According to PBEsol, HfNb7N8 (space group #65) has a V/N of 10.6 Å³/atom.

According to PBE+U, AgNiHf2F11 (space group #12) has a V/N of 14.9 Å³/atom.